With DFT (LDA), we obtain for TlMoF6 in R-3 a net magnetic moment μ of 0.1 μ_B/atom.
With DFT-r2SCAN, we obtain for ZrMo5VN7 in R3m (remark: doubtful) a net magnetic moment μ of 0.1 μ_B/atom.
Calculations on VScNO in P4/mmm (constrained to the LuVNO lattice) with mTASK yield a net magnetic moment μ of 0.0 μ_B/atom.
Calculations on CoFeRu4Sc6 in P4/mmm (uniaxial strain ε = +3% along [100]) with optB88-vdW yield a net magnetic moment μ of 0.1 μ_B/atom.
Calculations on VHfO4 in C2/m (+0.8% (001) biaxial strain) with DFT-PBEsol yield a net magnetic moment μ of 0.2 μ_B/atom.
Calculations on Fe6MnGe in P-6m2 with DFT-PBEsol (remark: doubtful) yield a net magnetic moment μ of 0.7 μ_B/atom.
Calculations on D03 Fe3Si with DFT-r2SCAN yield a net magnetic moment μ of 1.6 μ_B/atom. As measured, Fe3Si (Fm-3m) has a saturation moment per atom of 1.21 μB (D0_3 (AlFe3 type), 6.5 K).
With rev-vdW-DF2, we obtain for CuS2C2O6H6 in P-1 a net magnetic moment μ of 0.1 μ_B/atom.